Q: What does DFT (PBEsol) give for Ru4GeSi3 (space group R3) (+1.5% biaxial strain in the (0001) plane)?
A: The E_strain is 7.974 meV/atom and the average in-plane stress (tensile positive) is 6.401 GPa.

Q: What does PET-OMat-S (machine-learned potential) give for cubic CsRbCd2F6 (space group Fm-3m) (-1% uniaxial strain along [111])?
A: The E_strain is 0.300 meV/atom and the uniaxial stress (+ tensile, − compressive) is -0.511 GPa.